{"compound": "Sm5TlGa2", "space_group": "I4/mcm", "system": "(001) surface", "method": "r2SCAN", "surface energy per unit area [J/m²]": 0.97}
{"compound": "ZnGa₂SiAs₄", "space_group": "I4̄2m", "system": "(102) face", "method": "RPBE", "remark": "on (102), next to As and Ga", "DFT-RPBE H₂ dissociation barrier starting from the gas-phase molecule [eV]": 0.803, "RPBE energy of the H₂ dissociation transition state relative to the gas-phase molecule and clean surface [eV]": 0.80, "RPBE dissociative adsorption energy of H₂ (adjacent fragments) [eV]": -0.04}
{"compound": "Y₂ZrO₅", "space_group": "Pnma", "method": "PBE0", "E_form [eV atom⁻¹]": -3.67}
{"compound": "pyrochlore cadmium pyrotantalate", "system": "Hᵢ center", "method": "derived from HSE06, and from a hydrogen-like model (on r²SCAN's band mass), and from the study of a defect (r²SCAN, against HSE06's band edges)", "formation energy of H⁺ with the Fermi level at the H donor level [eV]": 1.38}
{"compound": "NiAgSn₂", "space_group": "P3̄m1", "system": "(011̄2) face, spin-unpolarized", "method": "r2SCAN", "E_vac − E_F [eV]": 4.45}
{"compound": "Ca₂AlO₃Cl", "space_group": "P4/nmm", "method": "r²SCAN+U, at the ground state's structure", "estimated depth of the Eu²⁺ 5d level below the conduction band minimum [eV]": 0.44}
{"compound": "Ta₂Mo₂C₃", "space_group": "C2/m", "method": "PBEsol", "compression modulus [GPa]": 250}
{"compound": "TaCo₂B₂", "space_group": "C2/m", "method": "r2SCAN", "largest atom-resolved magnetic moment [Bohr magnetons]": 1.50, "magnetisation μ_0M [T]": 0.00, "magnitude of the spin polarization at the Fermi level [%]": 0.00, "E(lowest non-FM order) − E(FM) [meV per magnetic atom]": -36}
{"compound": "Zr5Sn4", "space_group": "P63/mcm", "method": "r2SCAN", "compression modulus [GPa]": 111}
{"compound": "NdGaTe₂", "space_group": "P2₁/m", "method": "r²SCAN+rVV10", "remark": "4f moments left out", "net magnetic moment μ [μ_B/atom]": 0.00}
{"compound": "LaNiRhGa₂", "space_group": "P4/nmm", "method": "r2SCAN", "density ρ [g/cc]": 8.14, "decomposition energy (negative if stable) [meV atom⁻¹]": -8, "cohesive energy [eV atom⁻¹]": 4.68, "density of states at the Fermi energy [per eV per atom]": 0.47}
{"compound": "MgGa₂Al", "space_group": "Pnma", "method": "r²SCAN+rVV10", "cell volume per atom [Å^3/atom]": 17.9}
{"compound": "Zr₁₀Ga₃Sb₃", "space_group": "P6̄2m", "method": "r²SCAN+rVV10", "area fraction of {0001} facets in the Wulff shape [%]": 4.5}
{"compound": "LaCu", "space_group": "Pnma", "system": "(001) surface", "method": "r2SCAN", "surface energy per unit area [J/m²]": 1.04}
{"compound": "SrSb₂", "space_group": "C2/m", "method": "r²SCAN+rVV10", "modulus of elasticity in shear [GPa]": 16, "modulus of elasticity [GPa]": 41}
{"compound": "blue gold (AuIn₂)", "system": "(111) face, slab: large", "method": "the study of adsorption in BEEF-vdW (on RPBE's structures)", "BEEF-vdW ensemble standard deviation of the COOH adsorption energy [eV]": 0.18, "BEEF-vdW ensemble standard deviation of the HCOO adsorption energy [eV]": 0.33, "σ_BEEF-vdW(ΔE_ads(COOH) − ΔE_ads(HCOO)) [eV]": 0.26}
{"compound": "Ca₂NdNbO₆", "space_group": "P2₁/c", "system": "(100) face", "method": "r2SCAN", "surface energy per unit area [J/m²]": 0.98}
{"compound": "Rb3Ca2F7", "space_group": "I4/mmm", "method": "r2SCAN", "density ρ [g/cc]": 3.46, "decomposition energy (negative if stable) [meV atom⁻¹]": 4, "cohesive energy [eV atom⁻¹]": 4.62}
{"compound": "VW₂O₈", "space_group": "C2/m", "method": "r²SCAN+rVV10", "exfoliation energy [meV/Å²]": 38.5, "non-dispersion part of the exfoliation energy [meV/Å²]": 22.3}
{"compound": "Mn₂FeB₂", "space_group": "P4/mbm", "method": "r2SCAN", "compression modulus [GPa]": 222}
{"compound": "NbGeSb", "space_group": "P4/nmm", "system": "(001) face", "method": "r2SCAN", "surface energy per unit area [J/m²]": 0.94}
{"compound": "PtZn₂Ga", "space_group": "Fm3̄m", "method": "r2SCAN", "cell volume per atom [Å^3/atom]": 14.7}
{"compound": "YTe3", "space_group": "Cmcm", "method": "r²SCAN+D4", "E_form [eV atom⁻¹]": -1.08}
{"compound": "TiTaAl₆", "space_group": "P4/mmm", "system": "(001) face", "method": "r2SCAN", "surface energy per unit area [J/m²]": 2.12}